{"formula": "C2H4 adsorbed on Al/Ni-terminated NiAl(110) precovered with 4.3 CN per nm²", "case": "0.94 nm² cell", "xc": "rev-vdW-DF2", "remark": "the search may have missed a lower arrangement of the layer", "net Bader charge on the adsorbate [e]": -0.17, "work function change on adsorption [eV]": -0.11, "highest harmonic wavenumber of the adsorbate [cm-1]": 3114}
{"formula": "atomic H adsorbed on Ru(0001) precovered with 1.3 (Cp) per nm²", "case": "1.59 nm² cell", "xc": "rev-vdW-DF2", "net Bader charge on the adsorbate [e]": -0.27, "work function change on adsorption [eV]": -0.01, "highest harmonic wavenumber of the adsorbate [cm-1]": 1095}
{"formula": "SiH2Cl adsorbed on Mo(110)", "xc": "rev-vdW-DF2", "remark": "some starts fell apart, so it may be short-lived", "net Bader charge on the adsorbate [e]": -0.60, "work function change on adsorption (one adsorbate per 1.12 nm²) [eV]": 0.14, "highest harmonic wavenumber of the adsorbate [cm-1]": 1477}
{"formula": "HCOOH on Si(100)(2×1) with a single OH and a single H on each dimer, the OH groups aligned on one side of the row", "case": "coverage 0.85 per nm², intact", "xc": "r²SCAN+rVV10", "remark": "at best metastable, as a reacted form is lower in r2SCAN+rVV10", "net Bader charge on the adsorbate [e]": -0.03, "vacuum level shift on adsorption [eV]": 0.04}
{"formula": "cyclo-C(CH₃)(O)CHCHCHCH adsorption structure on Rh(111)", "xc": "rev-vdW-DF2", "net Bader charge on the adsorbate [e]": -0.52, "work function change on adsorption (one adsorbate per 1.01 nm²) [eV]": -0.77, "highest harmonic wavenumber of the adsorbate [cm-1]": 3058}
{"formula": "trifluoroacetylacetone (enol) adsorbed on hydroxylated anatase TiO2(001), with 4.7 terminal OH per nm²", "case": "coverage 0.78 per nm², intact", "xc": "r²SCAN+rVV10", "remark": "the real surface's reconstruction is left out", "net Bader charge on the adsorbate [e]": 0.04, "vacuum level shift on adsorption [eV]": -0.53}
{"formula": "Ta((CH3)3CN)(N(CH3)2)(NH3) adsorbed on N-terminated ε-TaN(10-11)", "xc": "rev-vdW-DF2", "net Bader charge on the adsorbate [e]": 0.02, "work function change on adsorption (one adsorbate per 1.96 nm²) [eV]": -1.04, "highest harmonic wavenumber of the adsorbate [cm-1]": 3408}
{"formula": "adsorption system of AsH₃ on hydroxylated ZrO₂(-111) (monoclinic phase), 4.5 bridging OH nm^-2", "case": "coverage 0.75 per nm², intact", "xc": "r²SCAN+rVV10", "net Bader charge on the adsorbate [e]": 0.05, "vacuum level shift on adsorption [eV]": -0.19}
{"formula": "atomic I adsorbed on Si-terminated Mo3Si(110) precovered with 8.9 Si per nm²", "case": "1.35 nm² cell", "xc": "rev-vdW-DF2", "net Bader charge on the adsorbate [e]": -0.42, "work function change on adsorption [eV]": 0.02, "highest harmonic wavenumber of the adsorbate [cm-1]": 134}
{"formula": "iPrOH adsorbed on amorphous SiO2 with 4.1 F per nm²", "case": "coverage 0.69 per nm², intact", "xc": "r²SCAN+rVV10", "remark": "one small patch, and a learned potential made the glass; the surface is metastable, as it has a lower form", "net Bader charge on the adsorbate [e]": 0.02, "vacuum level shift on adsorption [eV]": -0.26}
{"formula": "atomic H adsorbed on Si-terminated C54-TiSi2(111) precovered with 3.7 N(CH3)2 per nm²", "case": "1.36 nm² cell", "xc": "rev-vdW-DF2", "net Bader charge on the adsorbate [e]": -0.67, "work function change on adsorption [eV]": -0.05, "highest harmonic wavenumber of the adsorbate [cm-1]": 1543}
{"formula": "SiH2(NEt2)2 adsorbed on amorphous Al2O3 with 7.2 OH per nm²", "case": "coverage 0.45 per nm², intact", "xc": "r²SCAN+rVV10", "remark": "one small patch, and a learned potential made the glass; the surface is metastable, as it has a lower form", "net Bader charge on the adsorbate [e]": 0.04, "vacuum level shift on adsorption [eV]": -0.53}
{"formula": "SiH2N(C(CH3)(NCH(CH3)2))(CH(CH3)2) adsorbed on Co/Si-terminated CoSi2(110)", "xc": "rev-vdW-DF2", "net Bader charge on the adsorbate [e]": -0.17, "work function change on adsorption (one adsorbate per 1.62 nm²) [eV]": -1.18, "highest harmonic wavenumber of the adsorbate [cm-1]": 3082}
{"formula": "Ti(C2H5)Br3 adsorbed on Al-terminated Al3Ti(110)", "xc": "rev-vdW-DF2", "net Bader charge on the adsorbate [e]": -1.62, "work function change on adsorption (one adsorbate per 1.4 nm²) [eV]": 0.07, "highest harmonic wavenumber of the adsorbate [cm-1]": 3000}
{"formula": "CCN adsorbed on Al/Ir-terminated IrAl(110)", "xc": "rev-vdW-DF2", "net Bader charge on the adsorbate [e]": -1.02, "work function change on adsorption (one adsorbate per 1.02 nm²) [eV]": 0.92, "highest harmonic wavenumber of the adsorbate [cm-1]": 2119}
{"formula": "MeOH adsorbed on W(110), with half a layer of O in threefold hollows (2×1)", "case": "coverage 0.88 per nm², intact", "xc": "r²SCAN+rVV10", "net Bader charge on the adsorbate [e]": 0.06, "work function change on adsorption [eV]": -0.83}